Simulation summary

| crystal | symmetry | theory | remark | mixing enthalpy with respect to P21/m InSbS2Se and P21/m InSbTe2Se [meV per atom] |
|---|---|---|---|---|
| In2Sb2Te3SSe2 | Pm | PET-OMat-S+D3(BJ) (machine-learned potential) | doubtful: the cell and its end members may not have kept one structure | 30.63 |